Calculated properties

Calculations on monoclinic Zr(PO4)F (C2/c) with HSE06 yield an electronic dielectric constant of 2.80, a refractive index n of 1.67, a birefringence of 0.106, an optical reflectivity at photon energies below E_g of 0.063 and an electronic contribution to the polarizability of 8.69 Å³ per formula unit.

Calculations on monoclinic ZrI4 (C2/c) with r2SCAN and r2SCAN+rVV10 yield an electronic dielectric constant of 5.02, an ε_ionic of 2.48, a refractive index n of 2.24, a birefringence of 0.135, an optical reflectivity at photon energies below E_g of 0.147 and an electronic contribution to the polarizability of 27.8 Å³ per formula unit.

With r2SCAN+U and HSE06, we obtain for monoclinic Ca3CoNb2O9 (P21/c) an electronic dielectric constant of 4.38, an ε_ionic of 24.7, a refractive index n of 2.09, a birefringence of 0.022, an optical reflectivity at photon energies below E_g of 0.125 and an electronic contribution to the polarizability of 22.7 Å³ per formula unit.

Calculations on triclinic MgGaAlTe3Se (P1) with r2SCAN and r2SCAN+rVV10 yield an electronic dielectric constant of 6.72, an ε_ionic of 2.54, a refractive index n of 2.59, a birefringence of 0.087, an optical reflectivity at photon energies below E_g of 0.196 and an electronic contribution to the polarizability of 33.2 Å³ per formula unit.